First-principles data

## Cs2Mg2(SO4)3 (No. 198)
DFT-r2SCAN results
magnetization M: 0.00 μB per atom

## HfNbN2 (No. 164)
DFT-PBEsol results
magnetization M: 0.00 μB per atom

## Ir3PtSn4 (No. 14)
DFT-r2SCAN results
magnetization M: 0.00 μB per atom

## LaAcCu4 (C2/m)
DFT-r2SCAN results
magnetization M: 0.00 μB per atom

## Ti5O7 (No. 12)
r2SCAN+U results
magnetization M: 0.00 μB per atom

## Th3PaAl8 (No. 191)
DFT-r2SCAN results
remark: the magnetic order is undecided
magnetization M: 0.09 μB per atom

## Mg2GeSe4 (Pnma)
DFT-r2SCAN results
magnetization M: 0.00 μB per atom

## Zr3Ti3Mo4Te3Se7S10 (No. 1)
r2SCAN+rVV10 results
magnetization M: 0.00 μB per atom